Simulation summary

## O vacancy with added F near the amorphous ZrO₂/amorphous Al₂O₃ interface, 5.2 Å into the a-Al₂O₃ from interface 1
TASK results
remark: one site in one model; shallow levels aren't counted; a nearby site is lower; a lower state of another sort isn't counted
stable charge state q for any EF in the a-ZrO₂ gap: 1 e